Calculations on ZrSiAs (P4/nmm) with r2SCAN yield a net spin moment of 0.0 μ_B/atom.
Calculations on NaCaP (Pnma) with r²SCAN+rVV10 yield a net spin moment of 0.0 μ_B/atom.
With r²SCAN+rVV10, we obtain for barium manganese arsenide (BaMn₂As₂) (I4/mmm) a net spin moment of 0.0 μ_B/atom.
With r²SCAN+rVV10, we obtain for InSCl (R3m) a net spin moment of 0.0 μ_B/atom.